First-principles data

crystal & space group & system & method & difference in %R between polarizations (λ = 1064 nm) [points] \\
\hline
tetragonal Mg$_3$Zr$_4$N$_7$ & I4/mmm, no. 139 & wavelength: 1064, thickness: 10 & DFT (PBEsol) & 66 \\
trigonal K$_3$C$_4$S & P$\bar{3}$m1, no. 164 & - & r2SCAN+rVV10 & 60 \\
orthorhombic Tm$_3$S$_4$ & Cmmm, no. 65 & - & r2SCAN+rVV10 & 20 \\
tetragonal SrCuAsF & P4/nmm, no. 129 & - & r2SCAN+rVV10 & 71 \\
rhombohedral Y$_4$N$_3$S & R$\bar{3}$m, no. 166 & - & r2SCAN+rVV10 & 8 \\
orthorhombic MgZr$_2$N$_3$ & Immm, no. 71 & - & r2SCAN+rVV10 & 21 \\
tetragonal YCuAsO & P4/nmm, no. 129 & wavelength: 1064, thickness: 10 & DFT (r2SCAN) & 68 \\